Calculated properties

| compound | space group | case | theory | remark | result |
|---|---|---|---|---|---|
| short-circuited metal-insulator-metal stack (metal: Pt(111), insulator: wurtzite Al₀.₆₇Sc₀.₃₃N(0001)) | - | 8 cation planes thick, ordered alloy with zigzag chains of the rarer cation, at +1% biaxial strain, fcc Pt strained to fit the film, abrupt single-domain model | spin-polarized r2SCAN+rVV10 on geometries relaxed without spin | the same calculation in r2SCAN+rVV10 missed its lab check; includes any change in the interface's bonding | electron barrier change ΔΦ_n upon polarization switching (away from the electrode minus toward it) -0.20 eV |
| w-Zn₀.₆₇Mg₀.₃₃O with 4.17% In and 2.08% compensating vacancies on the cation sublattice | - | stress-free, single Zn₂₉Mg₁₆In₂O₄₈ special quasirandom structure, collective polarization reversal through the hexagonal-BN-like intermediate | r2SCAN+rVV10 | - | mean anion displacement between the two polarization states, relative to the cations 1.097 Å; effective charge per anion over the polarisation reversal path -2.01 e |
| SiHI₂ adsorbed on the Ni/Si-terminated (111) surface of NiSi precovered with 1.3 iPr-amd per nm² | - | 1.54 nm² cell, iPr-amd: N,N'-diisopropylacetamidinate | RPBE//rev-vdW-DF2 | the same calculation in rev-vdW-DF2 missed its lab check on clean surfaces; an adsorbed state may be short-lived; the clean surface's cell may differ in width | E_ads − E_ads(clean surface), positive if weaker 0.99 eV |
| GaSb | - | Bi-for-Ga substitution (BiGa) | G₀W₀@r2SCAN + r2SCAN+rVV10 relaxation energies | an unsure finite-size correction; spin-orbit coupling matters here, and is left out; not converged with the cell's size; not checked against measurements | donor level (+/0) above E_v 0.50 eV |
| SiO₂ on the {0001} faces of 4H-SiC | - | Si atom (bonded to 3 C at 1.82 to 1.83 Å; 2.1 Å from the defect's centre; 6.1 Å into the 4H-SiC from the interface at the C face (000-1) of 4H-SiC) at a C vacancy (charge +2; 6.4 Å into the 4H-SiC from the interface at the Si face (0001) of 4H-SiC) in a stack | HSE06 ΔSCF | atoms' shifts narrowly missed their lab check; one small model of the interface; the frozen core made Si's shifts 12% too large in test molecules | defect-induced shift in the Si 2p binding energy of the same atom 1.20 eV |
| Pt2Al3 | P-3m1 | free-standing 0.44 nm thick (10-10) film, 4 atomic layers, both faces Al-terminated, 300 K, current along [1-210] | PBEsol on rescaled r2SCAN geometries | not checked against measurements; very sensitive to the Fermi level | width-normalized ballistic conductance 2.36 G₀/nm; ballistic Landauer conductance per cross-sectional area G/A 0.418 ×10¹⁵ S/m²; bulk-normalized ballistic conductance per area 0.862; conductivity normalised by its bulk value at the same constant τ 0.519 |
| amorphous SiO2 with 4.1 OH per nm² | - | reaction O-H* + Zr(NMe2)4 → O-Zr(NMe2)3* + HNMe2 (first ligand exchange), 1.45 nm² cell | RPBE//r2SCAN+rVV10 | not checked against measurements; one patch of a glass that a learned potential made | reactant adsorption energy (negative if bound) 0.92 eV; net energy change from isolated reactants to isolated products at the most favorable site examined -1.11 eV |
| pristine aluminum (111) substrate | - | Cl atom (in Cl2HSi; bonded to Si) of reacted SiHCl3 (split into Cl2HSi (on Al) and Cl (on Al)), θ = 0.91 nm⁻² | r2SCAN+rVV10 | other products may be lower | r(Cl-Si) 2.08 Å; z − z(top heavy atom of the adsorbate-free surface) 3.5 Å |
| alpha-Al₂O₃ | - | C at an interstitial site (Cᵢ), defect charge -2, conc. 1E20 cm-3, w/o free-carrier scattering, directional avg. | PBEsol (partly with r2SCAN force constants) + T-matrix and Boltzmann transport | the same calculation in r2SCAN missed its lab check on dopants that give free carriers; the defect's scattering is probably a little low | lattice thermal conductivity κ_L at room temperature with the defect modeled as a massless force-constant perturbation 25.9 W m-1 K-1 |
| zinc-blende GaP | F-43m | Sb on Ga's site, charge -1, spin 1/2, about C3v symmetry, nucleus: Ga with 4 P at 2.35 to 2.37 Å, 3.29 Å from the atom with the most spin, mean of 3 alike | HSE | the isotropic part lacks core polarization | ⁶⁹Ga A-tensor eigenvalue of least magnitude -20.5 MHz; intermediate-magnitude principal value of the ⁶⁹Ga hyperfine tensor -25.5 MHz; principal value of A(⁶⁹Ga) with the greatest magnitude -27.3 MHz |
| thermal ALD cycle Ru(chd)(CO)₃ / purge / CH₃CH(CH₃)OH / purge for Ru on Ru(0001) | - | doses: 10 Pa for 2 s then 100 Pa for 10 s, with 5 s purges, chd: 1,3-cyclohexadiene | a mean-field microkinetic model on RPBE//rev-vdW-DF2 (worse than guessing on published processes) | this model missed its lab check; the model has no sink for the precursor's carbon, so any that stays limits growth; unlimited, CVD-like growth from an endless supply of gas, with solid C favoured | net Ru deposition per ALD cycle at 200 °C 150 atoms/nm²; net Ru deposition per ALD cycle at 300 °C 2800 atoms/nm² |
| Ge(110) with a monolayer of H (one on each outermost Ge atom) | - | etch step (*Ge)Ge(OH)3 + H2O(g) + NH3(g) → *GeH + Ge(OH)4(g) + NH3(g) (H2O breaking the last Ge-Ge back bond, with NH3 as the proton's relay; once the site has reacted with 2 H2O), 1.36 nm² supercell | transition-state theory on RPBE//r2SCAN+rVV10 | r2SCAN+rVV10 missed its lab check on barriers; this method's largest rise lies between other states | log base 10 of the per-second reaction rate constant of the adsorbed species at 25 °C -5.0; log base 10 of the per-second reaction rate constant of the adsorbed species at 250 °C 2.4; log base 10 of the per-second reaction rate constant of the adsorbed species at 600 °C 6.3 |